compound, system, functional, remark, (+1/-1) charge transition level above the VBM of amorphous In₂O₃ [eV]
H interstitial near the amorphous HfO₂/amorphous In₂O₃ interface, "6.8 Å into the amorphous In2O3 from interface 2, bonded to 1 O at charge +1, bonded to 2 In at charge -1", TASK, one site in one model; one charge is only metastable; its depth differs with its charge; the same calculation in HSE06 missed its lab check, 3.25